Calculated properties

| Formula | Space group | Case | Theory | Remark | Result |
|---|---|---|---|---|---|
| schafarzikite-type ZnSb2O4 | - | Zn_{Sb} center | r2SCAN with HSE06 band edges | - | number of unpaired electrons in the +1 charge state 0.00; number of unpaired electrons in the 0 charge state 1; number of unpaired electrons in the -1 charge state 0.00 |
| monoclinic Bi2(SO4)(TeO3)2 | No. 15 | C_{O} center, site 8f at 0.2 0.39 0.01, in the growth that favours it most | r2SCAN with HSE06 band edges | further charges may be stable | formation energy with the Fermi level at midgap 4.66 eV |
| tetragonal BaS3 | No. 113 | V_{S} center, site 4e at 0.18 0.68 0.48, in the growth that favours it most | r2SCAN+rVV10 with HSE06 band edges | further charges may be stable | formation energy at the VBM for charge state +2 1.25 eV; formation energy at the VBM for charge state 0 0.80 eV |
| tetragonal BeCdSn2As4 | No. 82 | In_{Cd} center, in the growth that favours it most | r2SCAN+rVV10 with HSE06 band edges | further charges may be stable | formation energy at the VBM for charge state +1 -0.42 eV; formation energy at the VBM for charge state 0 0.41 eV |